We ran PBEsol on HSE06 geometries on a beryllium–zinc defect pair (Be_{Ga}–Zn_{Ga}) in gallium mononitride (charge -1, spin 1/2, about C1 symmetry, nucleus: N with 1 Be at 1.83 Å and 3 Ga at 1.94 to 1.95 Å, 2.82 Å from the atom with the most spin) and found that its isotropic hyperfine parameter A_iso of ¹⁴N is 9.49 MHz, its dipolar hyperfine coupling T of ¹⁴N (A∥ = A_iso + 2T) is 4.38 MHz, its C_Q(¹⁴N) is -0.53 MHz and its Voronoi spin population of the atom is 0.087 electrons.
When an aluminum–nitrogen defect pair (Al_{Y}–N_{O}) in bixbyite yttrium(III) oxide (charge +2, spin 1/2, on the Y site with 6 O at a mean 2.28 Å, about C1 symmetry, nucleus: N with 1 O at 1.39 Å, 1 Al at 1.92 Å and 1 Y at 2.39 Å, part of the defect and with the most spin) is calculated with DD-PBE0 on HSE06 geometries, the isotropic hyperfine parameter A_iso of ¹⁴N is 30.8 MHz, the dipolar hyperfine coupling T of ¹⁴N (A∥ = A_iso + 2T) is 39.3 MHz, the C_Q(¹⁴N) is -6.67 MHz and the Voronoi spin population of the atom is 0.770 electrons.
We ran DD-PBE0 on HSE06 geometries on Si on B's site in h-BN (P63/mmc) (at the measured lattice, charge 0, spin 1/2, about C3v symmetry, nucleus: N with 2 B at 1.43 Å and 1 Si at 1.69 Å, 1.69 Å from the atom with the most spin, mean of 3 alike) and found that its isotropic hyperfine parameter A_iso of ¹⁴N is 19.5 MHz, its dipolar hyperfine coupling T of ¹⁴N (A∥ = A_iso + 2T) is 3.50 MHz, its C_Q(¹⁴N) is -1.30 MHz and its Voronoi spin population of the atom is 0.066 electrons.
We ran r²SCAN on HSE06 geometries on a calcium–silicon defect pair (Ca_{Al}–Si_{Al}) in aluminium nitride (charge +1, spin 1/2, about C1 symmetry, nucleus: N with 4 Al at 1.86 to 1.90 Å, 2.79 Å from the atom with the most spin) (remark: in a test radical the isotropic part was over 25% off the all-electron value) and found that its isotropic hyperfine parameter A_iso of ¹⁴N is 4.63 MHz and its dipolar hyperfine coupling T of ¹⁴N (A∥ = A_iso + 2T) is 3.47 MHz.
We ran PBEsol on HSE06 geometries on a fluorine–oxygen defect pair (F_{O}–O_{N}) in disilicon dinitride oxide (Cmc21, #36) (charge +1, spin 1/2, about C1 symmetry, nucleus: N with 3 Si at 1.70 to 1.74 Å, 3.16 Å from the atom with the most spin) (remark: this charge is never the stable one) and found that its isotropic hyperfine parameter A_iso of ¹⁴N is 2.36 MHz, its dipolar hyperfine coupling T of ¹⁴N (A∥ = A_iso + 2T) is 0.42 MHz, its C_Q(¹⁴N) is -2.26 MHz and its Voronoi spin population of the atom is 0.012 electrons.
We ran r²SCAN on HSE06 geometries on a sulfur–nitrogen defect pair (S_{C}–N_{i}) in 4H-carborundum (P63mc, #186) (4H polytype, charge 0, spin 1/2, on the hexagonal site of C, about C1 symmetry, nucleus: N with 1 S at 1.59 Å and 2 Si at 1.71 to 1.73 Å, part of the defect, 3.07 Å from the atom with the most spin) (remark: this charge is never the stable one; in a test radical the isotropic part was over 25% off the all-electron value) and found that its isotropic hyperfine parameter A_iso of ¹⁴N is 0.55 MHz and its dipolar hyperfine coupling T of ¹⁴N (A∥ = A_iso + 2T) is 0.08 MHz.
We ran r²SCAN on HSE06 geometries on substitutional osmium on the silicon site (Os_{Si}) in β-trisilicon tetranitride (charge +2, spin 1, about Cs symmetry, nucleus: N with 2 Si at 1.76 to 1.79 Å and 1 Os at 1.86 Å, 1.86 Å from the atom with the most spin, mean of 2 alike) (remark: the ground state is unsure; in a test radical the isotropic part was over 25% off the all-electron value) and found that its isotropic hyperfine parameter A_iso of ¹⁴N is 5.25 MHz and its dipolar hyperfine coupling T of ¹⁴N (A∥ = A_iso + 2T) is 4.61 MHz.
We ran PBEsol on HSE06 geometries on a fluorine–nitrogen defect pair (F_{O}–N_{O}) in α-aluminium oxide (charge +1, spin 1/2, about C1 symmetry, nucleus: N with 4 Al at 1.88 to 2.10 Å, part of the defect and with the most spin) and found that its isotropic hyperfine parameter A_iso of ¹⁴N is 16.5 MHz, its dipolar hyperfine coupling T of ¹⁴N (A∥ = A_iso + 2T) is 34.6 MHz, its C_Q(¹⁴N) is 5.43 MHz and its Voronoi spin population of the atom is 0.737 electrons.
We ran DD-PBE0 on HSE06 geometries on an indium–nitrogen defect pair (In_{Hf}–N_{O}) in monoclinic hafnium dioxide (charge -1, spin 1/2, on the O site with 3 Hf at a mean 2.08 Å, about C1 symmetry, nucleus: N with 2 Hf at 2.10 to 2.16 Å and 1 In at 2.11 Å, part of the defect and with the most spin) (remark: this charge is never the stable one) and found that its isotropic hyperfine parameter A_iso of ¹⁴N is 19.5 MHz, its dipolar hyperfine coupling T of ¹⁴N (A∥ = A_iso + 2T) is 37.7 MHz, its C_Q(¹⁴N) is 6.08 MHz and its Voronoi spin population of the atom is 0.875 electrons.